DFT results

compound & system & method & Si-Ge bond distance (bond to the leaving group) [angstrom] & imaginary frequency magnitude [cm⁻¹] \\
\hline
third transition state for cleavage of the Si–Ge bond in the SiGe cluster model SiH3-GeH3 by OH⁻ in aqueous solution & 3 further explicit waters, etchant at 1 mol/L, associative path; at this point: H transfer & B3LYP-D4/C-PCM & 4.143 & 1288 \\